First-principles data

compound, space group, case, functional, net Bader charge on Hf in the ground state [e], shift in the QTAIM atomic charge of Hf from its value in the defect-free crystal [e]
monoclinic HfO2, "P21/c, No. 14", "Au_i defect, charge +3, atom: Hf with 7 O at 2.01 to 2.28 Å and 1 Au at 2.64 Å, 2.6 Å from the defect", r²SCAN, 2.59, -0.06